Computed values

1. O in place of As or P at the interface of In0.5Ga0.5As on InP(001), 1.43×10¹⁴ per cm²: HSE energy relative to the main interface site (in place of P, in the interior of InP) 0.03 eV, energy relative to the main interface site (in place of P, in the fourth atomic layer of InP) 0.02 eV, energy relative to the main interface site (in place of P, in the second atomic layer of InP) 0.00 eV, energy relative to the main interface site (in place of As, in the interior of In0.5Ga0.5As) 0.19 eV